First-principles data

gas-phase reaction Al(dmap)(CH3)2 → Al(CH3N(CH3)CHCH(CH3)O)(CH3) + CH4, dmap: 1-dimethylamino-2-propoxide by PBE0-D3(BJ) (remark: not checked against measurements) => ΔH_r(T = 298 K) 162.3 kJ/mol, molar reaction entropy at 298 K, 1 bar 139 J/(mol K)
gas-phase reaction MoH2Cp2 + B(OH)(OSiH3)2 → MoH(OB(OSiH3)2)Cp2 + H2, second reactant: a molecular model of boron's hydroxyl; surface modeled: silica by r2SCAN-D4//ωB97X-D3(BJ) (remark: not checked against measurements) => ΔH_r(T = 298 K) -2.3 kJ/mol
gas-phase reaction Ta(OEt)5 → Ta(OH)(OEt)4 + C2H4 by PBE0-D3(BJ) (remark: not checked against measurements) => 298 K reaction enthalpy 75.8 kJ/mol, ΔS of reaction at T = 298 K and p = 1 bar 165 J/(mol K)
the gas-phase reaction GeMe3(OEt) → GeMe3(OH) + C2H4 by ωB97M(2)//PBE0-D3(BJ) (remark: not checked against measurements) => 298 K reaction enthalpy 59.0 kJ/mol
the gas-phase reaction CH3CH2CHCH2 → CH2CHCH2 + CH3 by r2SCAN-D4//PBE0-D3(BJ) => ΔH_r(T = 298 K) 271.9 kJ/mol
the gas-phase silylation MoO2I2 + SiH4 → MoO2(SiH3)I + HI by PBE0-D3(BJ)//ωB97X-D3(BJ) (remark: not checked against measurements; a species has a lower, rearranged form) => ΔH_r(T = 298 K) 111.9 kJ/mol
gas-phase reaction ZnCl(NHiPr) → ZnCl(NH2) + propene by PBE0-D3(BJ) (remark: not checked against measurements) => 298 K reaction enthalpy 74.1 kJ/mol, ΔS of reaction at T = 298 K and p = 1 bar 170 J/(mol K)
gas-phase reaction Ni(acac)2 + H2 → NiH(acac) + Hacac, acac: acetylacetonato by CCSD(T)//PBE0-D3(BJ) (remark: not checked against measurements; a ground state's spin is unsure; the program warned about an electronic state) => 298 K reaction enthalpy 187.0 kJ/mol
the gas-phase reaction Ti(iBu)(NMe2)3 → TiH(NMe2)3 + Me2C=CH2 by CCSD(T)//PBE0-D3(BJ) (remark: not checked against measurements) => 298 K reaction enthalpy 105.8 kJ/mol
gas-phase reaction TaCl3 → TaCl2 + Cl by rev-vdW-DF2//PBE0-D3(BJ) (remark: a ground state's spin is unsure) => ΔH_r(T = 298 K) 479.3 kJ/mol
the gas-phase reaction Pt(MeCp)(CH3)3 → Pt(CH3)2 + cyclo[C(CH3)CH(CH3)CHCHCH] by r2SCAN-D4//PBE0-D3(BJ) (remark: not checked against measurements) => ΔH_r(T = 298 K) 150.2 kJ/mol
gas-phase reaction PbEt2 → PbHEt + C2H4 by ωB97M(2)//PBE0-D3(BJ) (remark: not checked against measurements) => 298 K reaction enthalpy 104.9 kJ/mol
gas-phase reaction Ru(cyclo[CHCHCHCHN])(EtCp) + Si(OH)(NH2)3 → Ru(OSi(NH2)3)(EtCp) + cyclo[CHCHCHCHNH], second reactant: a molecular model of a silanol on nitride; surface modeled: silicon nitride by PBE0-D3(BJ)//ωB97X-D3(BJ) (remark: not checked against measurements; the new group bends back onto the metal, which a surface may not allow) => ΔH_r(T = 298 K) 98.1 kJ/mol
vapor-phase SiCl2 insertion into a bond of MoOCl4 producing MoO(SiCl3)Cl3 by r2SCAN-D4//ωB97X-D3(BJ) (remark: the same calculation in ωB97M-V missed its lab check on transition metals' reaction enthalpies) => ΔH_r(T = 298 K) -189.0 kJ/mol
gas-phase reaction AlHBr2 → AlHBr + Br by CCSD(T)//PBE0-D3(BJ) (remark: not checked against measurements) => ΔH_r(T = 298 K) 421.6 kJ/mol
the gas-phase reaction AlH3 + H2S → AlH2(SH) + H2 by r2SCAN-D4//PBE0-D3(BJ) (remark: not checked against measurements) => 298 K reaction enthalpy -112.8 kJ/mol
gas-phase reaction Zr(nPr)4 → ZrH(nPr)3 + propene by ωB97M-V//PBE0-D3(BJ) (remark: not checked against measurements) => 298 K reaction enthalpy 111.1 kJ/mol, ΔG_rxn at 298 K and 1 bar 62 kJ/mol, ΔG_rxn at 500 K and 1 bar 26 kJ/mol, ΔG_rxn at 700 K and 1 bar -11 kJ/mol
homogeneous gas reaction in which RuF5 and BH3 swap ligands to yield RuHF4 and BH2F by ωB97M-V//ωB97X-D3(BJ) (remark: not checked against measurements) => ΔH_r(T = 298 K) -243.4 kJ/mol, reaction free energy ΔG at 100 °C and 1 bar -249.5 kJ/mol, reaction free energy ΔG at 200 °C and 1 bar -250.8 kJ/mol, reaction free energy ΔG at 300 °C and 1 bar -252.1 kJ/mol, reaction free energy ΔG at 400 °C and 1 bar -253.2 kJ/mol
the gas-phase abstraction Ga(C2H5)3 + OH → Ga(CH3CH)(C2H5)2 + H2O by ωB97M-V//ωB97X-D3(BJ) => ΔH_r(T = 298 K) -98.5 kJ/mol, reaction free energy ΔG at 100 °C and 1 bar -104.6 kJ/mol, reaction free energy ΔG at 200 °C and 1 bar -106.3 kJ/mol, reaction free energy ΔG at 300 °C and 1 bar -108.1 kJ/mol, reaction free energy ΔG at 400 °C and 1 bar -109.9 kJ/mol
gas-phase reaction CH3CH2CH2N(CH3)CH3 → CH3N(CH2)CH3 + C2H5 by RPBE//PBE0-D3(BJ) (remark: not checked against measurements) => ΔH_r(T = 298 K) 271.7 kJ/mol
gas-phase reaction WOCl → WCl + O by RPBE//PBE0-D3(BJ) (remark: not checked against measurements) => ΔH_r(T = 298 K) 735.8 kJ/mol
gas-phase reaction Al(iPr-amd)(CH3)2 → Al(iPr-amd) + C2H6, iPr-amd: N,N'-diisopropylacetamidinate by PBE0-D3(BJ) (remark: not checked against measurements) => ΔH_r(T = 298 K) 192.0 kJ/mol, molar reaction entropy at 298 K, 1 bar 144 J/(mol K)
gas-phase reaction AlH2(tBu) → AlH + isobutane by r2SCAN-D4//PBE0-D3(BJ) (remark: not checked against measurements) => 298 K reaction enthalpy 107.0 kJ/mol
the gas-phase reaction Si(NHiPr)(OMe)3 → SiH(OMe)3 + HN=CMe2 by ωB97M(2)//PBE0-D3(BJ) (remark: not checked against measurements) => 298 K reaction enthalpy 154.2 kJ/mol
gas-phase reaction Ir(hfac)(chd) + H2 → IrH(chd) + Hhfac, chd: 1,3-cyclohexadiene, hfac: hexafluoroacetylacetonato by ωB97M(2)//PBE0-D3(BJ) (remark: not checked against measurements) => 298 K reaction enthalpy 192.1 kJ/mol
gas-phase reaction Al(CH3)F2 → AlF2 + CH3 by RPBE//PBE0-D3(BJ) (remark: not checked against measurements) => ΔH_r(T = 298 K) 316.8 kJ/mol
gas-phase reaction SiCl3(NHiPr) → SiHCl3 + HN=CMe2 by r2SCAN-D4//PBE0-D3(BJ) (remark: not checked against measurements) => 298 K reaction enthalpy 155.5 kJ/mol
the gas-phase reaction Ta(OEt)5 + H2S → Ta(OEt)4(SH) + EtOH by ωB97M-V//PBE0-D3(BJ) (remark: not checked against measurements) => 298 K reaction enthalpy 24.0 kJ/mol, ΔG_rxn at 298 K and 1 bar 19 kJ/mol, ΔG_rxn at 500 K and 1 bar 13 kJ/mol, ΔG_rxn at 700 K and 1 bar 7 kJ/mol
gas-phase reaction N2H4 → NHNH + H2 by PBE0-D3(BJ) (remark: not checked against measurements) => ΔH_r(T = 298 K) 127.4 kJ/mol, molar reaction entropy at 298 K, 1 bar 112 J/(mol K)
gas-phase reaction BiH2(OiPr) → BiH + iPrOH by PBE0-D3(BJ) (remark: not checked against measurements; spin-orbit coupling is treated only roughly) => 298 K reaction enthalpy 0.7 kJ/mol, ΔS of reaction at T = 298 K and p = 1 bar 139 J/(mol K)
the gas-phase reaction MoO2(acac)2 → MoO2(CH3C(O)CHC(CH2)O) + Hacac, Hacac: acetylacetone (enol), acac: acetylacetonate by ωB97M(2)//PBE0-D3(BJ) (remark: not checked against measurements) => ΔH_r(T = 298 K) 208.5 kJ/mol
gas-phase reaction Zn(C2H5)2 + N2H4 → Zn(NH2NH)(C2H5) + C2H6 by CCSD(T)//ωB97X-D3(BJ) => ΔH_r(T = 298 K) -44.8 kJ/mol